formula & theory & remark & adsorption energy from the isolated gas-phase atom, surface-incorporated or rearranged configuration [eV] \\
\hline
single Au adatom at a square-microfacet (A-type) step on the Mg(0001) surface & r2SCAN+rVV10 & this method missed its lab check on metal adatoms; one such structure, met by chance & -4.669 \\